Task: estimate the r²SCAN result for AlB2-type VB2(10-11) (P6/mmm, #191) (7.8 Å thin film).
Answer: DOS near EF (about ±0.2 eV) 0.332 states/eV per atom

Task: estimate the AM05 result for Sc3CP(110) (Cmcm, #63) (10.0 Å thin film).
Answer: DOS near EF (about ±0.2 eV) 0.970 states/eV per atom

Q: What does r²SCAN give for a (10-10) slab of TaW6 (~10 Å thick ({541} of the parent cubic lattice))?
A: The DOS near EF (about ±0.2 eV) is 0.637 states/eV per atom.

Task: estimate the PBEsol result for CaAuInGa (Cmc21).
Answer: DOS near EF (about ±0.2 eV) 0.325 states/eV per atom

Task: estimate the HISS result for ScCu2Si (Cmcm, #63).
Answer: DOS near EF (about ±0.2 eV) 0.272 states/eV per atom

Q: What does LDA give for TiRhCoSn (F-43m) (remark: not the ground state)?
A: The DOS near EF (about ±0.2 eV) is 1.062 states/eV per atom, the mean carrier speed at the Fermi energy is 1.799 10⁵ m/s, the spin polarization near the Fermi level is -19.29 % and the largest local spin magnetic moment μ_spin is 0.884 μB.

Q: What does LDA give for Ti5O2(001) (C2/c, #15) (8.0 Å thin film)?
A: The DOS near EF (about ±0.2 eV) is 0.923 states/eV per atom.

Q: What does r²SCAN give for Hf2Ru(101) (P4/mmm, #123) (12.3 Å thin film)?
A: The DOS near EF (about ±0.2 eV) is 0.760 states/eV per atom.

Q: What does PBEsol give for a (101) slab of Ti3Mo2Zn (approx. thickness: 9 Å, orientation: {310} (parent cubic basis), substitution: Zr for outermost Ti)?
A: The DOS near EF (about ±0.2 eV) is 1.104 states/eV per atom.

Task: estimate the r²SCAN+SOC result for the (11-20) surface of BaZnGa (P63/mmc) (10.9 Å film).
Answer: DOS near EF (about ±0.2 eV) 0.870 states/eV per atom

Q: What does PBEsol give for a (10-10) slab of Y3PTe2 (≈11-Å-thick layer, indices in the ordered crystal's lattice basis)?
A: The DOS near EF (about ±0.2 eV) is 0.594 states/eV per atom.

Task: estimate the HSE06 result for TaMoN (Cm, #8).
Answer: DOS near EF (about ±0.2 eV) 0.497 states/eV per atom and mean carrier speed at the Fermi energy 4.133 10⁵ m/s

Q: What does BLYP give for VMo4GeSi2(101) (I4/mcm, #140) (8.6 Å thin film)?
A: The DOS near EF (about ±0.2 eV) is 0.791 states/eV per atom.

Task: estimate the rev-vdW-DF2 result for LaPtGe3(100) (P2/m, #10) (4.2 Å thin film).
Answer: DOS near EF (about ±0.2 eV) 0.592 states/eV per atom

Task: estimate the HSE06 result for Ta2Pd3(110) (I4/mmm, #139) (7.9 Å thin film).
Answer: DOS near EF (about ±0.2 eV) 0.586 states/eV per atom

Task: estimate the LDA result for HfRuNiSi2(100) (I-4m2, #119) (7.6 Å thin film).
Answer: DOS near EF (about ±0.2 eV) 0.714 states/eV per atom

Q: What does LDA give for the (100) surface of NbPd2 (I4/mmm) (10.0 Å film)?
A: The DOS near EF (about ±0.2 eV) is 1.212 states/eV per atom.

Q: What does HSE03 give for Ta4MoCr(110) (P4/mmm, #123) (4.5 Å thin film) (remark: doubtful)?
A: The DOS near EF (about ±0.2 eV) is 0.819 states/eV per atom.

Task: estimate the r²SCAN result for a (100) slab of TiIrAl2 (about 8 Å thick, with germanium in place of the outermost aluminum).
Answer: DOS near EF (about ±0.2 eV) 0.600 states/eV per atom

Q: What does r²SCAN give for Sr2Pd2In3(001) (C2/m, #12) (13.9 Å thin film)?
A: The DOS near EF (about ±0.2 eV) is 0.558 states/eV per atom.

Q: What does r²SCAN+SOC give for the (010) surface of WPt5 (Cmmm) (17.6 Å film)?
A: The DOS near EF (about ±0.2 eV) is 0.927 states/eV per atom.

Task: estimate the HSE06 result for W3CrB4 (Imm2).
Answer: DOS near EF (about ±0.2 eV) 0.288 states/eV per atom

Task: estimate the PBEsol+SOC result for half-Heusler DyPtSb(110) (4.6 Å thin film).
Answer: DOS near EF (about ±0.2 eV) 2.874 states/eV per atom, largest local spin magnetic moment μ_spin 4.481 μB and maximum absolute site-resolved orbital moment m_orb 2.922 μB

Q: What does vdW-DF3-opt1 give for WMo3Ru4 (P-6m2, #187)?
A: The DOS near EF (about ±0.2 eV) is 0.895 states/eV per atom.

Q: What does PBEsol give for Fe8Al3(10-11) (R-3m, #166) (6.9 Å thin film)?
A: The DOS near EF (about ±0.2 eV) is 0.875 states/eV per atom, the spin polarization near the Fermi level is -36.71 % and the largest local spin magnetic moment μ_spin is 2.615 μB.

Q: What does r²SCAN give for MgZr3Co2 (P4/mmm)?
A: The DOS near EF (about ±0.2 eV) is 0.669 states/eV per atom, the spin polarization near the Fermi level is 19.60 % and the largest local spin magnetic moment μ_spin is 1.298 μB.

Task: estimate the r²SCAN result for Mg3Y3Pt2Al(10-10) (P-62m, #189) (12.9 Å thin film) (remark: doubtful).
Answer: DOS near EF (about ±0.2 eV) 0.715 states/eV per atom

Q: What does LDA give for a two-dimensional crystal of NiSe (P-3m1, #164) (2L)?
A: The DOS near EF (about ±0.2 eV) is 0.831 states/eV per atom.

Q: What does r²SCAN+SOC give for Ti2TaZn6(10-10) (P6/mmm, #191) (18.9 Å thin film)?
A: The DOS near EF (about ±0.2 eV) is 0.812 states/eV per atom.

Q: What does LDA give for Fe6ZrGe4(0001) (R-3m, #166) (13.1 Å thin film) (remark: not the ground state)?
A: The DOS near EF (about ±0.2 eV) is 0.874 states/eV per atom, the spin polarization near the Fermi level is -15.71 % and the largest local spin magnetic moment μ_spin is 2.664 μB.

Task: estimate the HSE12 result for MnCu4In(10-10) (P63mc, #186) (4.2 Å thin film).
Answer: DOS near EF (about ±0.2 eV) 0.367 states/eV per atom and spin polarization near the Fermi level -0.48 %

Task: estimate the r²SCAN result for HfZr2TiN4(11-20) (P-6m2, #187) (4.6 Å thin film).
Answer: DOS near EF (about ±0.2 eV) 0.621 states/eV per atom